DFT results

According to r2SCAN+rVV10, Ba$_{6}$RhAs$_{2}$Br$_{3}$ (C2/m, No. 12) has a hole effective mass along the b axis of 6.8 m₀, a hole effective mass at 2° from the a axis of 6.9 m₀ and a hole eff. mass (2° from ab-plane normal) of 15 m₀.